Crystal	Space group	System	Functional	Result
orthorhombic Ir2AgRu4	Imm2	under 2 GPa pressure	r²SCAN	volume 14 Å³/atom
hexagonal Pd2Sn	P63/mmc	-	PET-OMat-S (machine-learned potential)	energy of formation -0.5 eV/atom
hexagonal Cs2AgAuTe2	P-6m2	-	LDA+SOC	lowest optical phonon at the zone centre (negative if imaginary) 33.76 cm⁻¹
Mn2Pt3Au3	Pmmm	-	r²SCAN	longitudinal speed of sound in a polycrystal 4.003 km/s; transverse speed of sound in a polycrystal 1.955 km/s; elastic Debye temperature 260.1 K